- Ga2Te3 (Cc, #9): r2SCAN with the gap of HSE06, with independent particles extinction coefficient k of the film at 532 nm 0.90, film n at 532 nm 3.86
- SrBi4Ti4O15 (Cmcm, #63): r2SCAN with the gap of HSE06, with independent particles extinction coefficient k of the film at 532 nm 0.00, film n at 532 nm 2.50